formula & space group & system & method & remark & result \\
\hline
VBrCl & Cm, No. 8 & - & vdW-DF2 & - & largest spin moment on one atom 2.740 μB \\
Ag$_3$Cr$_3$Se$_2$STe$_3$ & Cm, No. 8 & - & LDA & - & largest spin moment on one atom 2.625 μB; energy of mixing from AgCrSeTe and AgCrSTe in the R3m structure -10.50 meV/atom \\
wurtzite aluminum nitride & P6$_3$mc, No. 186 & neutral Al self-interstitial ($\mathrm{Al_{i}}$), simulation box of 36 atoms & r²SCAN & - & largest spin moment on one atom 0.049 μB \\
Cr$_2$F$_3$Cl$_3$ & R3, No. 146 & two-dimensional crystal, thickness of 2 layers & LDA+U & - & largest spin moment on one atom 2.880 μB \\
FeAlF$_5$ & Immm, No. 71 & - & PBE & - & largest spin moment on one atom 3.659 μB \\
manganese bismuth (MnBi) & P6$_3$/mmc, No. 194 & (11-20)-oriented surface, thickness t = 6.2 Å & LDA & - & largest spin moment on one atom 3.543 μB \\
H2NiO2 & P-3m1 & sheet, 1 layer & HSE03 & - & largest spin moment on one atom 1.723 μB \\
InAlO$_3$ & R32, No. 155 & substitutional N on the O site ($\mathrm{N_{O}}$) (next to 2 Al and 2 In), 4.17% N substitution & PBEsol & doubtful & largest spin moment on one atom 0.461 μB \\